DFT results

We ran scalar-relativistic Hartree-Fock on an isolated pair of neutral H and Cl atoms (lowest electronic state found, head-on collision, by centre-of-mass energy) (remark: not checked against measurements) and found that its r_min at 1000 eV is 0.1216 Å and its r_min at 3000 eV is 0.0567 Å.

We ran scalar-relativistic PBE0 on the isolated neutral Ne–Fe diatomic system (lowest-lying state found, central collision (b = 0), energy in the centre-of-mass frame) (remark: not checked against measurements) and found that its r_min at 1000 eV is 0.4039 Å and its r_min at 3000 eV is 0.2575 Å.

We ran scalar-relativistic r2SCAN on the isolated neutral Si–Sb diatomic system (lowest-lying state found, central collision (b = 0), energy in the centre-of-mass frame) (remark: not checked against measurements) and found that its r_min at 1000 eV is 0.553 Å.

We ran scalar-relativistic r2SCAN on the isolated neutral Te–Ba diatomic system (lowest-lying state found, central collision (b = 0), energy in the centre-of-mass frame) (remark: not checked against measurements) and found that its r_min at 1000 eV is 0.749 Å and its r_min at 3000 eV is 0.537 Å.

When an isolated pair of neutral Se and Ir atoms (lowest electronic state found, head-on collision, by centre-of-mass energy) is calculated with scalar-relativistic Hartree-Fock (remark: not checked against measurements; lacks spin-orbit coupling, which matters here), the r_min at 1 eV is 1.877 Å, the r_min at 3 eV is 1.794 Å, the r_min at 10 eV is 1.625 Å, the r_min at 30 eV is 1.414 Å and the r_min at 100 eV is 1.160 Å.

When the isolated neutral Sb–Ba diatomic system (lowest-lying state found, central collision (b = 0), energy in the centre-of-mass frame) is calculated with scalar-relativistic Hartree-Fock (remark: not checked against measurements), the r_min at 3000 eV is 0.537 Å.

We ran scalar-relativistic PBE0 on the isolated neutral H–Cu diatomic system (lowest-lying state found, central collision (b = 0), energy in the centre-of-mass frame) (remark: not checked against measurements) and found that its r_min at 1000 eV is 0.1584 Å and its r_min at 3000 eV is 0.0796 Å.

When the isolated neutral Rb–Os diatomic system (lowest-lying state found, central collision (b = 0), energy in the centre-of-mass frame) is calculated with scalar-relativistic Hartree-Fock (remark: not checked against measurements; lacks spin-orbit coupling, which matters here), the r_min at 3 eV is 2.200 Å, the r_min at 10 eV is 1.796 Å, the r_min at 30 eV is 1.492 Å and the r_min at 100 eV is 1.194 Å.

When the isolated neutral Fe–Ru diatomic system (lowest-lying state found, central collision (b = 0), energy in the centre-of-mass frame) is calculated with scalar-relativistic MP2 (remark: not checked against measurements; far from CCSD(T), as second order isn't enough), the r_min at 1 eV is 1.433 Å, the r_min at 3 eV is 1.409 Å and the r_min at 10 eV is 1.329 Å.

We ran scalar-relativistic Hartree-Fock on an isolated pair of neutral Ti and Ga atoms (lowest electronic state found, head-on collision, by centre-of-mass energy) (remark: not checked against measurements) and found that its r_min at 1000 eV is 0.526 Å and its r_min at 3000 eV is 0.3644 Å.

We ran scalar-relativistic LDA on the isolated neutral Sn–I diatomic system (lowest-lying state found, central collision (b = 0), energy in the centre-of-mass frame) (remark: not checked against measurements) and found that its r_min at 1000 eV is 0.737 Å and its r_min at 3000 eV is 0.531 Å.

When the isolated neutral Co–Ni diatomic system (lowest-lying state found, central collision (b = 0), energy in the centre-of-mass frame) is calculated with scalar-relativistic MP2 (remark: not checked against measurements; less sure, as one determinant describes the pair poorly), the r_min at 1 eV is 1.586 Å, the r_min at 3 eV is 1.502 Å and the r_min at 100 eV is 0.929 Å.